First-principles data

We ran LAK ΔSCF on r2SCAN geometries on an O atom (neighbours Ga at 1.91 Å (which has 4 O), Zn at 1.94 Å (3 O), Zn at 2.02 Å (3 O), Zn at 2.21 Å (6 O); 3.03 Å from the defect) at an O vacancy (charge 0; the missing O was bonded to 1 In, 1 Ga and 2 Zn; nearest metals Ga at 1.5 Å, In at 1.9 Å, Zn at 2.2 Å, Zn at 2.5 Å and In at 3.5 Å) in melt-quenched amorphous InGaZnO₄ (quench rate 270 K/ps) (remark: not checked against measurements; a learned potential made the glass) and found that its O 1s core-level binding energy shift relative to the O average in the defect-free film is 0.52 eV.
When the point defect Ga_{Si} in low quartz (SiO₂) (charge -1, atom: O with 1 Si at 1.58 Å and 1 Ga at 1.82 Å, 1.8 Å from the defect) is calculated with HSE06 ΔSCF on r2SCAN geometries (remark: such values missed their lab check), the ΔE_B(O 1s) relative to the perfect crystal is -2.35 eV.
We ran r2SCAN ΔSCF on HSE06 geometries on an O atom (bonded to 2 Si at 1.62 to 1.65 Å with an angle of 137°; 2.0 Å from the defect's centre; 1.9 Å into the amorphous SiO2 from the interface) at a Si dangling bond (backed by three O) with added F (charge 0; 2.9 Å into the amorphous SiO2 from the interface) in a stack of SiO₂-on-silicon system with (001) substrate orientation (remark: atoms' shifts narrowly missed their lab check; one small model of the interface) and found that its O 1s chemical shift from the average binding energy in the bulk-like region of the amorphous SiO₂ in the absence of the defect is -0.27 eV.
We ran r2SCAN ΔSCF on r2SCAN+rVV10 geometries on an O atom (bonded to C, and to Ru of the surface) of intact adsorbed acetone on (2×2)-O/Ru(0001) (0.25 ML, hcp hollow) (adsorbed at a surface density of 0.99 × 10¹⁴ per cm²) (remark: not checked against measurements) and found that its core-level O 1s binding-energy shift (relative to O bonded to C in gaseous acetone, after adding the adsorbate-free surface's work function) is -0.61 eV, its initial-state part of the O 1s shift (relative to O bonded to C in gaseous acetone, after adding the adsorbate-free surface's work function) is 2.69 eV and its final-state (screening) part of the O 1s shift (relative to O bonded to C in gaseous acetone, after adding the adsorbate-free surface's work function) is -3.30 eV.
We ran HSE06 ΔSCF on r2SCAN geometries on an O atom (neighbours Zn at 1.94 Å (which has 3 O), Zn at 1.96 Å (4 O), In at 2.16 Å (3 O), In at 2.17 Å (5 O); 2.89 Å from the defect) at an O vacancy holding one H (charge -1; as H on metal; the missing O was bonded to 3 In and 1 Zn; nearest metals Zn at 1.8 Å, In at 2.2 Å, In at 2.7 Å, In at 2.8 Å and In at 3.4 Å) in amorphous InGaZnO_x (In/Ga/Zn molar ratio 2/1/1) (remark: not checked against measurements; a learned potential made the glass; it may ionize in a larger cell; metals trap two of the electrons, and in HSE06 such forms are almost never as stable as charge +1; without the cell's charged background, about 0.2 eV higher per unit of positive charge) and found that its O 1s core-level binding energy shift relative to the O average in the defect-free film is 0.16 eV.
When an O atom (neighbours Ga at 1.79 Å (which has 4 O), Ga at 1.79 Å (4 O), Zn at 2.39 Å (5 O); 2.58 Å from the defect) at an O vacancy holding one H (charge +1; as H on metal; the missing O was bonded to 1 Ga and 3 Zn; nearest metals Zn at 1.8 Å, Zn at 1.9 Å, Zn at 2.3 Å, Ga at 2.8 Å and Zn at 3.3 Å) in amorphous InGaZnO_x (In/Ga/Zn molar ratio 1/3/6) is calculated with r2SCAN ΔSCF (remark: not checked against measurements; a learned potential made the glass; without the cell's charged background, about 0.2 eV higher per unit of positive charge), the O 1s core-level binding energy shift relative to the O average in the defect-free film is 0.31 eV.
When the mean line of the regular O atoms inside the amorphous Al2O3 in a stack of Al2O3/SiO2 on Si(001) is calculated with r2SCAN ΔSCF on HSE06 geometries (remark: one small model of the interface; includes this model's interface dipole), the O 1s BE shift (vs. mean line inside the a-SiO₂ on top of the channel) is -0.63 eV.
We ran r2SCAN ΔSCF on an O atom (of a hydroxyl; neighbours Zn at 2.03 Å (which has 4 O), Zn at 2.08 Å (4 O), In at 2.28 Å (6 O); H at 0.996 Å; 1.0 Å from the defect) at interstitial H (charge +1; as a hydroxyl; nearest metals Zn at 2.3 Å, Zn at 2.6 Å, In at 2.6 Å, In at 2.6 Å and Ga at 2.8 Å) in amorphous InGaZnO_x (In/Ga/Zn molar ratio 5/1/3) (remark: a learned potential made the glass; without the cell's charged background, about 0.2 eV higher per unit of positive charge) and found that its O 1s core-level binding energy shift relative to the O average in the defect-free film is 1.39 eV.
When an O atom (neighbours Ga at 1.89 Å (which has 5 O), Ga at 1.89 Å (4 O), Ga at 2.00 Å (4 O); 3.71 Å from the defect) at an O vacancy holding two H (charge 0; as two H on metals; the missing O was bonded to 2 Ga and 1 Zn; nearest metals Ga at 1.8 Å, Zn at 1.9 Å, Ga at 2.2 Å, Zn at 3.2 Å and Ga at 3.2 Å) in non-crystalline Ga-Zn oxide of metal composition Ga:Zn = 1:1 is calculated with r2SCAN ΔSCF (remark: not checked against measurements; a learned potential made the glass), the O 1s core-level binding energy shift relative to the O average in the defect-free film is 0.17 eV.
We ran HSE06 ΔSCF on r2SCAN+rVV10 geometries on an O atom (in a molecule with no bond to the surface; bonded to C; accepting 2 H bonds from O) of intact adsorbed acetic acid on hydroxylated α-Al₂O₃(0001) surface with 15.3 bridging OH groups per nm² (adsorbed at a surface density of 0.73 × 10¹⁴ per cm²) (remark: not checked against measurements) and found that its E_B(O 1s) − E_B(O 1s, O bonded to C in AcOH gas) is -1.59 eV.
When an O atom (of a hydroxyl; neighbours In at 2.12 Å (which has 5 O), In at 2.18 Å (5 O); H at 0.978 Å; 0.98 Å from the defect) at an O vacancy holding two H (charge +2; as one H on metal and a hydroxyl; the missing O was bonded to 3 In and 1 Zn; nearest metals Zn at 1.9 Å, In at 2.2 Å, In at 2.2 Å, In at 2.7 Å and Zn at 3.3 Å) in amorphous In-Zn oxide (In:Zn = 1:1) is calculated with r2SCAN ΔSCF (remark: a learned potential made the glass; the structure isn't a minimum in HSE06; without the cell's charged background, about 0.2 eV higher per unit of positive charge), the O 1s core-level binding energy shift relative to the O average in the defect-free film is 1.31 eV.
When an Al_{Zr}-Hᵢ pair in monoclinic HfZrO₄ in #7 (polar orthorhombic phase, Hf and Zr in alternate (001) planes, charge 0, atom: O with 1 H at 0.98 Å, 1 Al at 1.96 Å, 1 Hf at 2.38 Å and 1 Zr at 2.45 Å, 1.0 Å from the defect) is calculated with HSE06 ΔSCF on r2SCAN geometries (remark: such values missed their lab check), the O 1s binding energy shift with respect to the corresponding site in the pristine bulk is 1.81 eV and the O 1s core-level binding energy shift relative to the average over O sites in the perfect crystal is 1.58 eV.
When an O atom (bonded to 1 Al at 1.82 Å and 2 In at 2.11 to 2.17 Å; 0.8 Å into the amorphous Al2O3 from the interface) in a stack of Al2O3 on In-terminated InP(001) is calculated with PBEsol ΔSCF on HSE06 geometries (remark: atoms' shifts narrowly missed their lab check; one small model of the interface), the ΔE_B(O 1s) referenced to the average line position inside the a-Al₂O₃ layer is -0.47 eV, the initial-state component of the oxygen 1s chemical shift from the mean peak position inside the amorphous Al₂O₃ is 0.84 eV and the O 1s binding-energy shift due to final-state effects (reference: average line inside the amorphous Al₂O₃ film) is -1.31 eV.
When As on O's site in bixbyite In2O3 in Ia-3 (charge +1, atom: O with 1 As at 1.88 Å and 2 In at 2.20 to 2.21 Å, 1.9 Å from the defect) is calculated with r2SCAN ΔSCF (remark: such values missed their lab check), the ΔE_B(O 1s) relative to the perfect crystal is 1.15 eV, the initial-state O 1s binding-energy shift with respect to the pristine crystal is 1.31 eV and the core-hole screening component of the oxygen 1s XPS chemical shift vs. the defect-free crystal is -0.16 eV.
When an O atom (of a hydroxyl; neighbours In at 2.10 Å (which has 5 O), In at 2.15 Å (6 O); H at 0.979 Å; 0.98 Å from the defect) at interstitial H (charge -1; as a hydroxyl; nearest metals Ga at 2.5 Å, In at 2.6 Å, Ga at 2.7 Å, In at 2.7 Å and In at 3.5 Å) in non-crystalline In-Ga oxide of metal composition In:Ga = 1:2 is calculated with HSE06 ΔSCF on r2SCAN geometries (remark: a learned potential made the glass; metals trap two of the electrons, and in HSE06 such forms are almost never as stable as charge +1; includes a lasting rearrangement of the glass; without the cell's charged background, about 0.2 eV higher per unit of positive charge), the O 1s core-level binding energy shift relative to the O average in the defect-free film is 0.36 eV.
We ran HSE06 ΔSCF on r2SCAN geometries on an O atom (neighbours Ga at 1.84 Å (which has 4 O), Ga at 1.86 Å (4 O), In at 2.17 Å (5 O)) in amorphous In-Ga oxide (In:Ga = 1:1) (defect-free, quenched sample 3) (remark: not checked against measurements; a learned potential made the glass) and found that its O 1s core-level binding energy shift relative to the O average in the defect-free film is 0.17 eV.
When an O atom (bonded to 3 Al at 1.77 to 1.91 Å; 2.4 Å from the defect's centre; 2.8 Å into the amorphous Al2O3 from the interface at the Ga face (0001) of GaN) at an O vacancy (charge 0; 0.8 Å into the amorphous Al2O3 from the interface at the Ga face (0001) of GaN) in a stack of Al2O3 on GaN(0001) is calculated with PBEsol ΔSCF on HSE06 geometries (remark: atoms' shifts narrowly missed their lab check; one small model of the interface; the glass has partly ordered), the change in the same atom's O 1s binding energy on introducing the defect is 0.10 eV, the initial-state part of the defect-induced O 1s BE shift (same atom, with vs. without the defect) is 0.33 eV and the core-hole screening contribution to the O 1s shift with respect to the same atom in the absence of the defect is -0.23 eV.
We ran r2SCAN ΔSCF on r2SCAN+rVV10 geometries on an O atom (in C5MoO5; bonded to C, and to Hf of the surface; one of 2 alike) of the adsorbed product of the step Mo(CO)6 → Mo(CO)5* + CO on hydroxylated monoclinic HfO2(-111), with 2.3 terminal OH and 2.3 bridging OH per nm² (coverage 0.76 per nm²) (remark: not checked against measurements; the product may have lower forms) and found that its core-level O 1s binding-energy shift (relative to O bonded to C in gaseous hexacarbonylmolybdenum) is -1.35 eV, its initial-state part of the O 1s shift (relative to O bonded to C in gaseous hexacarbonylmolybdenum) is -0.17 eV and its final-state (screening) part of the O 1s shift (relative to O bonded to C in gaseous hexacarbonylmolybdenum) is -1.18 eV.
When a Si_{Zn}-Sn_{Zn} pair in wurtzite ZnO in #186 (charge +2, atom: O with 1 Si at 1.62 Å and 2 Zn at 2.05 Å, 1.6 Å from the defect) is calculated with r2SCAN ΔSCF (remark: such values missed their lab check), the ΔE_B(O 1s) relative to the perfect crystal is 1.22 eV, the initial-state O 1s binding-energy shift with respect to the pristine crystal is 0.95 eV and the core-hole screening component of the oxygen 1s XPS chemical shift vs. the defect-free crystal is 0.27 eV.
We ran HSE06 ΔSCF on the mean line of the regular O atoms inside the amorphous SiO2 on the channel's lower face in a stack of HfO₂/SiO₂ on a (110)-oriented silicon substrate (remark: one small model of the interface; includes this model's interface dipole) and found that its O 1s BE shift (vs. mean line inside the a-SiO₂ on top of the channel) is -0.12 eV.
When an O atom (bonded to 2 Al at 1.75 to 1.84 Å and 2 Zn at 2.01 to 2.12 Å; 0.1 Å into the amorphous Al2O3 from the interface) in a stack of amorphous Al2O3 on amorphous InGaZn4O7 is calculated with PBEsol ΔSCF on HSE06 geometries (remark: atoms' shifts narrowly missed their lab check; one small model of the interface; includes this model's interface dipole), the ΔE_B(O 1s) referenced to the average line position inside the a-InGaZn₄O₇ layer is 0.40 eV, the initial-state component of the oxygen 1s chemical shift from the mean peak position inside the amorphous InGaZn₄O₇ is -0.53 eV and the O 1s binding-energy shift due to final-state effects (reference: average line inside the amorphous InGaZn₄O₇ film) is 0.93 eV.
When an O atom (bonded to 2 Si at 1.60 to 1.61 Å with an angle of 131°; 4.4 Å from the defect's centre; 2.0 Å into the amorphous SiO2 from the interface) at an O vacancy (charge +2; 0.7 Å into the amorphous SiO2 from the interface) in a stack of orthorhombic Hf0.5Zr0.5O2(100) on amorphous SiO2 is calculated with HSE06 ΔSCF (remark: atoms' shifts narrowly missed their lab check; one small model of the interface; the alloy is an ordered stand-in; atoms move off their sites; includes this model's interface dipole; not converged with the cell's size), the core-level O 1s binding-energy shift (relative to the mean line inside the orthorhombic Hf0.5Zr0.5O2 without the defect) is 1.56 eV.
We ran PBEsol ΔSCF on HSE06 geometries on an O atom (bonded to 4 Zr at 2.18 to 2.44 Å; 2.1 Å into the amorphous ZrO2 from the interface) in a stack of a-ZrO₂/a-Al₂O₃ stack (remark: atoms' shifts narrowly missed their lab check; one small model of the interface) and found that its ΔE_B(O 1s) referenced to the average line position inside the a-ZrO₂ layer is 0.10 eV, its initial-state component of the oxygen 1s chemical shift from the mean peak position inside the amorphous ZrO₂ is 0.20 eV and its O 1s binding-energy shift due to final-state effects (reference: average line inside the amorphous ZrO₂ film) is -0.10 eV.
When a random atom in non-crystalline Ga-Zn oxide of metal composition Ga:Zn = 1:5 (pristine structure) is calculated with HSE06 ΔSCF on r2SCAN geometries (remark: not checked against measurements; a learned potential made the glass), the O 1s core-level binding energy shift relative to the O average in the defect-free film (maximum over 16 sites) is 0.71 eV, the 1σ width of the O 1s core-level shift (CLS) distribution for 16 sites is 0.32 eV, the O 1s core-level shift (CLS) from the mean O 1s binding energy of the defect-free film, averaged over the 8 sites with 1 Ga and 3 Zn nearest neighbours is 0.13 eV, the O 1s BE shift vs. the defect-free film's O mean (average of the 4 sites with 4 Zn as bonded neighbors) is 0.07 eV, the average Zn 2p binding energy shift of 4 sites with respect to the Zn average in the defect-free film is 0.29 eV and the lowest Zn 2p core-level shift among 4 sites, relative to the mean Zn 2p binding energy of the defect-free film is -0.11 eV.
We ran PBEsol ΔSCF on r2SCAN+rVV10 geometries on an O atom (bonded to C, and to Ir of the surface) of intact adsorbed CoCp(CO)2 on bare Ir(111) (coverage 0.98 per nm²) (remark: not checked against measurements; partly dissociated, with a bond stretched by over 18%; at best metastable, as a reacted form is lower) and found that its core-level O 1s binding-energy shift (relative to O bonded to C in gaseous CoCp(CO)2, after adding the adsorbate-free surface's work function) is -2.84 eV.
When an O atom (bonded to C and Si) of intact adsorbed Si(OEt)4 on bare CoSi2(111), ending in a Si-Co-Si trilayer (coverage 0.91 per nm²) is calculated with RPBE ΔSCF on r2SCAN+rVV10 geometries (remark: not checked against measurements; the hole is probably overscreened in this small cell), the core-level O 1s binding-energy shift (relative to O bonded to C and Si in gaseous Si(OEt)4, after adding the adsorbate-free surface's work function) is 0.01 eV.
When an O atom (bonded to 2 Si at 1.61 to 1.65 Å with an angle of 140°; 3.2 Å from the defect's centre; 0.5 Å into the amorphous Si4O5N2 from the interface) at interstitial H (charge -1; 0.7 Å into the Si from the interface) in a stack of Si₄O₅N₂-on-silicon system with (001) substrate orientation is calculated with r2SCAN ΔSCF on HSE06 geometries (remark: atoms' shifts narrowly missed their lab check; one small model of the interface), the change in the same atom's O 1s binding energy on introducing the defect is -0.41 eV.
When an O atom (neighbours In at 2.07 Å (which has 4 O), In at 2.14 Å (6 O), In at 2.17 Å (6 O); 1.89 Å from the defect) at an O vacancy holding one H (charge +1; as H on metal; the missing O was bonded to 3 In; nearest metals In at 2.1 Å, In at 2.1 Å, In at 2.1 Å, Ga at 3.5 Å and In at 3.8 Å) in amorphous In-Ga-Zn oxide (In:Ga:Zn = 3:1:1) is calculated with LAK ΔSCF on r2SCAN geometries (remark: not checked against measurements; a learned potential made the glass; without the cell's charged background, about 0.2 eV higher per unit of positive charge), the O 1s core-level binding energy shift relative to the O average in the defect-free film is -0.16 eV.
When an O atom (bonded to 1 H at 0.96 Å and 2 Hf at 2.15 to 2.18 Å; 1.5 Å into the amorphous HfO2 from the interface) in a stack of amorphous HfO2 on monolayer WSe2 is calculated with r2SCAN ΔSCF on HSE06+D3(BJ) geometries (remark: atoms' shifts narrowly missed their lab check; one small model of the interface), the ΔE_B(O 1s) referenced to the average line position inside the a-HfO₂ layer is 1.50 eV.
When an O atom (bonded to 1 Ti at 1.79 Å and 1 Hf at 1.99 Å with an angle of 148°; bonded to the added Ti; 4.2 Å into the monoclinic HfO2(010) from the electrode's outer plane) at Ti on Hf's site (3.3 Å into the monoclinic HfO2(010) from the electrode's outer plane) in a stack of metal-insulator-metal stack of monoclinic (010) HfO₂ with (001) TiN electrodes is calculated with r2SCAN ΔSCF (remark: atoms' shifts narrowly missed their lab check; one small model of the interface; the stack has a lower, rebuilt form; includes a wider rearrangement of the stack), the change in the same atom's O 1s binding energy on introducing the defect is 0.17 eV.
When an O atom (bonded to 2 Si at 1.62 to 1.63 Å with an angle of 122°; 5.5 Å into the amorphous SiO2 from the interface) in a stack of bilayer model 2 of a-HfO₂ on top of a-SiO₂ is calculated with PBEsol ΔSCF on HSE06 geometries (remark: atoms' shifts narrowly missed their lab check; one small model of the interface; includes this model's interface dipole), the ΔE_B(O 1s) referenced to the average line position inside the a-HfO₂ layer is 1.72 eV, the initial-state component of the oxygen 1s chemical shift from the mean peak position inside the amorphous HfO₂ is 0.06 eV and the O 1s binding-energy shift due to final-state effects (reference: average line inside the amorphous HfO₂ film) is 1.66 eV.
When an O atom (neighbours Zn at 2.10 Å (which has 4 O), In at 2.13 Å (5 O), In at 2.15 Å (6 O), In at 2.21 Å (6 O)) in non-crystalline In-Zn oxide of metal composition In:Zn = 2:1 (pristine, quenched model 2) is calculated with HSE06 ΔSCF on r2SCAN geometries (remark: not checked against measurements; a learned potential made the glass), the O 1s core-level binding energy shift relative to the O average in the defect-free film is 0.25 eV.